Crystal; Case; Method; Remark; out-of-plane polar displacement of cations relative to anions in cation layer 1 [Å]; out-of-plane polar displacement of cations relative to anions in cation layer 2 [Å]; out-of-plane polar displacement of cations relative to anions in cation layer 3 [Å]; out-of-plane polar displacement of cations relative to anions in cation layer 4 [Å]; out-of-plane polar displacement of cations relative to anions in cation layer 5 [Å]; out-of-plane polar displacement of cations relative to anions in cation layer 6 [Å]
a shorted capacitor of wurtzite Al0.67Sc0.33N (0001) between Ti-ended TiN(111) electrodes; 8 cation planes thick, ordered alloy with zigzag chains of the rarer cation, rock-salt TiN strained to fit the film, abrupt single-domain model, with W in place of the metal of the electrode's first plane at its top interface, polarized toward the top interface, planes counted from the interface that the polarization points away from; r²SCAN+rVV10; "not checked against measurements; the electrode is strained by up to 5.6%; an electrode reconstructed"; 0.63; 0.52; 0.52; 0.53; 0.53; 0.53